Simulation summary

At the PBEsol level, BaAs3 (space group No. 12) ([001] axis strained by +2%, remaining dimensions unchanged) shows a D(E) averaged from about 0.2 eV below to about 0.2 eV above E_F of 0.125 states/eV per atom, an E(ε) − E(0) of 2.085 meV atom⁻¹ and a longitudinal stress in uniaxial tension (+) or compression (−) of 1.250 GPa. According to HSE06, Sc2GaSb (space group No. 63) ([001] axis strained uniaxially by -1.2%) has a D(E) averaged from about 0.2 eV below to about 0.2 eV above E_F of 0.327 states/eV per atom.